Calculated properties

Calculations on the band of the Si-Si stretch of SiH3 bonded to Si (mixed with the motion of the slab's own bonds; one mode per cell) at the reacting site after the step SiH4(g) → SiH3* + H* (at an adatom and the nearest rest atom (bare Si and bare Si)) on clean Si(111)-2×2 with adatoms (1.5 nm² supercell) with rev-vdW-DF2 (remark: not checked against measurements; the product may have lower forms) yield a surface-normal component of the infrared intensity per cell of 0.1 km/mol.
Calculations on the band of the O-H stretch of hydrogen-bonded OH bonded to Si (the lower in wavenumber of 2 such; one mode per cell) at the reacting site after the step O-H* + SiMe2(NMe2)2 → O-SiMe2(NMe2)* + HNMe2 on α-cristobalite SiO2(101) surface with 4.9 single silanol groups per nm² (1.6 nm² supercell) with r²SCAN+rVV10 (remark: not checked against measurements; the product may have lower forms) yield a surface-normal component of the infrared intensity per cell of 1200 km/mol.